First-principles data

| formula | theory | result |
|---|---|---|
| rhombohedral KBrO$_{3}$(11$\bar{2}$0) deposited on rhombohedral Al$_{6}$Ge$_{5}$(10$\bar{1}$1) | r2SCAN+rVV10 with HSE06 band edges | VBO (KBrO$_{3}$ − Al$_{6}$Ge$_{5}$) -3.01 eV; CBO (KBrO$_{3}$ − Al$_{6}$Ge$_{5}$) 0.97 eV |
| tetragonal InGaAs$_{2}$(112) [zincblende (110)] deposited on monoclinic Pb$_{2}$O$_{3}$(10$\bar{1}$) | r2SCAN+rVV10 with HSE06 band edges | VBO (InGaAs$_{2}$ − Pb$_{2}$O$_{3}$) 1.53 eV; CBO (InGaAs$_{2}$ − Pb$_{2}$O$_{3}$) 0.10 eV |